First-principles data

hybrid DFT (HSE06) gives Cs2SeS2 (space group No. 36) a calculated VBM–CBM gap of 2.23 eV.